Simulation summary

Σ41 (338)[1-10] symmetric tilt grain boundary in bcc Nb
functional: r²SCAN
remark: not checked against measurements
bulk work of separation W_sep for the same planes as the GB: 5.11 J/m²

(21-33)-twin boundary in A3-structured Hf
functional: r²SCAN
remark: not checked against measurements
bulk work of separation W_sep for the same planes as the GB: 4.22 J/m²

Σ19 (532)[-111] symmetric tilt grain boundary in diamond-cubic Ge
functional: r²SCAN
remark: not checked against measurements
bulk work of separation W_sep for the same planes as the GB: 2.38 J/m²

[1-10](112) symmetrical tilt boundary in rutile-type TiO2
functional: r²SCAN
remark: not checked against measurements
bulk work of separation W_sep for the same planes as the GB: 2.92 J/m²

Σ19 (116)[1-10] symmetric tilt grain boundary in fcc Al
functional: r²SCAN
remark: not checked against measurements
bulk work of separation W_sep for the same planes as the GB: 2.24 J/m²